Computed values

With r2SCAN, we obtain for PdCoNiRhO6 (R3) (remark: doubtful: two programs disagree under PBEsol) an E_form of -0.98 eV atom⁻¹.

Calculations on a (10-10) film of WRu5 (about 8 Å thick ({11-20} on the underlying hexagonal axes), with Cu for the outermost Ru) with PBEsol+DMFT yield a maximum long-time d-shell magnetic moment in the paramagnetic phase of 0.118 μ_B, a highest instantaneous on-site magnetic moment of the d electrons of 1.558 μ_B and a quasiparticle mass renormalisation of 1.113.

With HSE06, we obtain for the (11-20) surface of Ga3NPSb (P3m1) (5.6 Å film) an EA of 4.18 eV.

With PBEsol, we obtain for the point defect Mn_Ti (next to 2 Ge, 2 Mo, 3 Si and 4 Ti) in Mo₅Ti₅Ge₃Si₃ (Cm) (1 of 10 replaced) a substitutional energy of 1.58 eV.

With r2SCAN, we obtain for the point defect Pb_Al (site 6 of 6) in Al₆N₂P₃As (Cm) (1 of 18 replaced) a substitutional energy of 3.48 eV.

With r2SCAN, we obtain for the neutral point defect La_Sr (next to 1 La, 12 Pt and 3 Sr) in Pt₈LaSr₃ (Cm) (36-atom supercell, elemental reference states) a formation energy of -0.65 eV.

With MEAM (force field), we obtain for NiPd (P3m1) (remark: without LO-TO splitting) a highest optical phonon frequency at Γ of 262 cm⁻¹.

Calculations on Bi₄Al₂Ba₃ (C2/m) with MS0 yield a calculated band gap of 0.00 eV.